DFT results

Q: What does r2SCAN give for a neutral missing Sn atom in Heusler TiFe<sub>2</sub>Sn [Fm-3m, no. 225] (supercell of 32 atoms)?
A: The avg. 1NN radial relaxation around the defect (+ outward, − inward) is -0.432 Å and the max. displacement of host atoms is 0.432 Å.

Task: estimate the PBEsol result for a neutral missing Zn atom in ordered Mg<sub>0.5</sub>Zn<sub>0.5</sub>O [R-3m, no. 166] (supercell of 52 atoms).
Answer: avg. 1NN radial relaxation around the defect (+ outward, − inward) 0.129 Å and max. displacement of host atoms 0.130 Å

Task: estimate the PBE result for a neutral missing S atom (next to 3 Hg and 1 Mg) in ordered Hg<sub>0.5</sub>Mg<sub>0.5</sub>S [P3m1, no. 156] (supercell of 36 atoms).
Answer: avg. 1NN radial relaxation around the defect (+ outward, − inward) -0.133 Å and max. displacement of host atoms 1.262 Å

Q: What does rev-vdW-DF2 give for a neutral missing S atom (site 1 of 5) in ordered MoS<sub>1.25</sub>Se<sub>0.75</sub> [P3m1, no. 156] (supercell of 36 atoms)?
A: The avg. 1NN radial relaxation around the defect (+ outward, − inward) is 0.001 Å and the max. displacement of host atoms is 0.091 Å.

Q: What does PBE give for a neutral missing Si atom in ordered Sn<sub>0.5</sub>Si<sub>0.5</sub>O<sub>2</sub> [P2<sub>1</sub>, no. 4] (supercell of 24 atoms)?
A: The avg. 1NN radial relaxation around the defect (+ outward, − inward) is -0.225 Å and the max. displacement of host atoms is 0.768 Å.

Task: estimate the r2SCAN result for a neutral missing Hf atom (next to 3 C and 3 N) in Hf<sub>2</sub>ZrCN<sub>2</sub> [P3m1, no. 156] (supercell of 24 atoms).
Answer: avg. 1NN radial relaxation around the defect (+ outward, − inward) 0.108 Å and max. displacement of host atoms 0.127 Å

Q: What does PBEsol give for a neutral missing Cu atom in Cu<sub>2</sub>O (cuprous oxide) [Pn-3m, no. 224] (supercell of 24 atoms)?
A: The avg. 1NN radial relaxation around the defect (+ outward, − inward) is -0.164 Å and the max. displacement of host atoms is 0.164 Å.

Q: What does PBEsol give for a neutral missing Ca atom (next to 6 Te) in ordered CaTe<sub>0.75</sub>Se<sub>0.25</sub> [Pm-3m, no. 221] (supercell of 32 atoms)?
A: The avg. 1NN radial relaxation around the defect (+ outward, − inward) is -0.019 Å and the max. displacement of host atoms is 0.038 Å.

Task: estimate the PBE result for a neutral missing Si atom in GdRuPdSi<sub>2</sub> [I-4m2, no. 119] (supercell of 25 atoms).
Answer: avg. 1NN radial relaxation around the defect (+ outward, − inward) 0.014 Å and max. displacement of host atoms 0.085 Å

Q: What does PBEsol give for neutral Se on the Te site in Mg<sub>3</sub>Se<sub>2</sub>Te [P-3m1, no. 164] (supercell of 54 atoms)?
A: The avg. 1NN radial relaxation around the defect (+ outward, − inward) is -0.120 Å and the max. displacement of host atoms is 0.121 Å.

Q: What does PBE+D3(BJ) give for a neutral missing Mo atom in TaMoSe<sub>4</sub> [P-6m2, no. 187] (supercell of 24 atoms)?
A: The avg. 1NN radial relaxation around the defect (+ outward, − inward) is -0.049 Å and the max. displacement of host atoms is 0.070 Å.

Task: estimate the PBEsol result for a neutral V-on-Y antisite in YVO4 [I41/amd] (36-atom cell).
Answer: avg. 1NN radial relaxation around the defect (+ outward, − inward) -0.061 Å and max. displacement of host atoms 0.467 Å

Q: What does PBEsol give for a neutral Ga vacancy (6-fold site) in GaAlO3 [P1] (30-atom cell)?
A: The avg. 1NN radial relaxation around the defect (+ outward, − inward) is 0.158 Å and the max. displacement of host atoms is 0.323 Å.

Q: What does PBE give for a neutral missing Hf atom in CaMg<sub>4</sub>Hf [P-6m2, no. 187] (supercell of 36 atoms)?
A: The avg. 1NN radial relaxation around the defect (+ outward, − inward) is 0.066 Å and the max. displacement of host atoms is 0.209 Å.

Q: What does r2SCAN give for a neutral missing Ge atom in stannite-type copper zinc germanium sulfide (supercell of 32 atoms)?
A: The avg. 1NN radial relaxation around the defect (+ outward, − inward) is -0.083 Å and the max. displacement of host atoms is 0.175 Å.

Q: What does PBE give for neutral S on the Cu site in Li<sub>5</sub>CuO<sub>2</sub>S [P4/mmm, no. 123] (supercell of 36 atoms)?
A: The avg. 1NN radial relaxation around the defect (+ outward, − inward) is 0.102 Å and the max. displacement of host atoms is 0.102 Å.

Task: estimate the PBEsol result for a neutral Se vacancy in Zn3SeTe2 [I-4m2] (30-atom cell).
Answer: avg. 1NN radial relaxation around the defect (+ outward, − inward) 0.032 Å and max. displacement of host atoms 0.770 Å

Task: estimate the PBE result for a neutral missing Zn atom (site 3 of 5) in CdZn<sub>5</sub>O<sub>6</sub> [P3m1, no. 156] (supercell of 36 atoms).
Answer: avg. 1NN radial relaxation around the defect (+ outward, − inward) 0.305 Å and max. displacement of host atoms 0.366 Å

Task: estimate the r2SCAN result for neutral Pd on the Si site (next to 2 Ni, 2 Pd and 5 Ru) in Ru<sub>4</sub>PdNi<sub>3</sub>Si<sub>4</sub> [Pm, no. 6] (supercell of 24 atoms).
Answer: avg. 1NN radial relaxation around the defect (+ outward, − inward) 0.069 Å and max. displacement of host atoms 0.278 Å

Q: What does PBEsol give for a neutral Sc vacancy in ScGaO3 [R3c] (40-atom cell)?
A: The avg. 1NN radial relaxation around the defect (+ outward, − inward) is 0.175 Å and the max. displacement of host atoms is 0.291 Å.

Task: estimate the PBE result for neutral Se on the S site in HgZnSSe [R3m, no. 160] (supercell of 28 atoms).
Answer: avg. 1NN radial relaxation around the defect (+ outward, − inward) 0.087 Å and max. displacement of host atoms 0.108 Å

Q: What does r2SCAN give for neutral Ga on the Pd site in LaPd<sub>2</sub>Ga<sub>3</sub> [P6/mmm, no. 191] (supercell of 36 atoms)?
A: The avg. 1NN radial relaxation around the defect (+ outward, − inward) is 0.048 Å and the max. displacement of host atoms is 0.049 Å.

Q: What does PBEsol give for a neutral Ni vacancy in Ni2CuZn [Fm-3m] (32-atom cell)?
A: The avg. 1NN radial relaxation around the defect (+ outward, − inward) is -0.094 Å and the max. displacement of host atoms is 0.108 Å.

Task: estimate the r2SCAN result for neutral Cd on the Mg site in MgCd<sub>3</sub>Zn<sub>2</sub>O<sub>6</sub> [P3m1, no. 156] (supercell of 48 atoms).
Answer: avg. 1NN radial relaxation around the defect (+ outward, − inward) 0.177 Å and max. displacement of host atoms 0.198 Å

Task: estimate the PBE result for neutral Sb on the P site in ordered InP<sub>0.5</sub>Sb<sub>0.5</sub> [P3m1, no. 156] (supercell of 36 atoms).
Answer: avg. 1NN radial relaxation around the defect (+ outward, − inward) 0.198 Å and max. displacement of host atoms 0.215 Å

Q: What does PBEsol give for a neutral missing Si atom (site 1 of 3) in ordered Ge<sub>0.4</sub>Si<sub>0.6</sub>C [R3m, no. 160] (supercell of 40 atoms)?
A: The avg. 1NN radial relaxation around the defect (+ outward, − inward) is 0.172 Å and the max. displacement of host atoms is 0.175 Å.

Q: What does PBE+D3(BJ) give for neutral Bi on the Sb site in Bi<sub>2</sub>Sb<sub>2</sub>Se<sub>3</sub>Te<sub>3</sub> [P-1, no. 2] (supercell of 30 atoms)?
A: The avg. 1NN radial relaxation around the defect (+ outward, − inward) is 0.052 Å and the max. displacement of host atoms is 0.087 Å.

Q: What does PBE give for neutral P on the In site in NaSrIn<sub>3</sub>P<sub>4</sub> [P-43m, no. 215] (supercell of 36 atoms)?
A: The avg. 1NN radial relaxation around the defect (+ outward, − inward) is -0.260 Å and the max. displacement of host atoms is 0.262 Å.

Task: estimate the r2SCAN result for a neutral missing Ge atom (site 2 of 5) in ordered Si<sub>0.5</sub>Ge<sub>0.5</sub> [P1, no. 1] (supercell of 30 atoms) (remark: doubtful: a label or description may not fit the structure that was computed).
Answer: avg. 1NN radial relaxation around the defect (+ outward, − inward) -0.608 Å and max. displacement of host atoms 2.131 Å

Task: estimate the rev-vdW-DF2 result for a neutral Te-on-W antisite in WMoSe2Te2 [P-6m2] (24-atom cell).
Answer: avg. 1NN radial relaxation around the defect (+ outward, − inward) 0.161 Å and max. displacement of host atoms 0.234 Å

Task: estimate the PBE result for a neutral missing Sn atom in Si<sub>2</sub>CSn [R3m, no. 160] (supercell of 28 atoms).
Answer: avg. 1NN radial relaxation around the defect (+ outward, − inward) 0.386 Å and max. displacement of host atoms 0.388 Å

Q: What does PBE give for a neutral Y vacancy in LaYNi2C4 [Pmm2] (32-atom cell)?
A: The avg. 1NN radial relaxation around the defect (+ outward, − inward) is 0.145 Å and the max. displacement of host atoms is 0.248 Å.